DFT results

V3Mo3Ge2Si in No. 189 (fixed Ti3Mo3Ge2Si cell) was studied in r2SCAN meta-GGA (remark: doubtful), where its resistivity from phonons at 300 K (in the basal plane) equals 255.3 μΩ cm, its resistivity from phonons at 300 K (along c) equals 143.6 μΩ cm, its electron-phonon coupling constant λ equals 0.655 and its electrons' mean free path at 300 K equals 1.795 nm. Within r2SCAN meta-GGA, Ti4TaIr3 in No. 139 is found to have a resistivity from phonons at 300 K (in the basal plane) of 28.49 μΩ cm, a resistivity from phonons at 300 K (along c) of 39.56 μΩ cm, an electron-phonon coupling constant λ of 0.222 and an electrons' mean free path at 300 K of 9.945 nm.